Simulation summary

At the r2SCAN+rVV10 level, the etch step H2O2(g) → H2O (near the surface, with no covalent bond to it) + O (on a further Si), with the surface's Si-Si parted, and Si-H formed (the first reaction of H2O2 near the Si-Si back bond of (*Si)3Si(OH)) on Si(111) with a monolayer of H (one on each outermost Si atom) (1.15 nm² cell) shows a TS bond distance of the O–O bond cleaved in the reaction of 1.79 angstrom and a TS imag. freq. (lower limit) of 619 cm⁻¹.